Simulation summary

Q: What does rev-vdW-DF2 give for the surface reaction MoO2I2_ads → MoOI2_ads + O_ads on Mo(321) with 5.4 × 10¹⁴ cm⁻² of preadsorbed Si (A = 1.11 nm²)?
A: The Mo-O distance in the transition state (breaking bond) is 2.63 Å, the magnitude of the transition state's imaginary frequency (rigid slab) is 76 cm-1, the net Bader charge on the adsorbate in the transition state is -3.00 e and the zero-point correction to the forward barrier is -0.01 eV.

Q: What does rev-vdW-DF2 give for MoO2Br2* → MoOBr2* + O* on H-precovered, Si-terminated tetragonal MoSi2(112) (7.3 H/nm²) (A = 1.24 nm²) (remark: the surface itself rearranges; the layer rearranges into a higher form than its reference, and a lower one may exist)?
A: The Mo-O distance in the transition state (breaking bond) is 2.72 Å, the magnitude of the transition state's imaginary frequency (rigid slab) is 183 cm-1, the net Bader charge on the adsorbate in the transition state is -3.06 e and the zero-point correction to the forward barrier is -0.02 eV.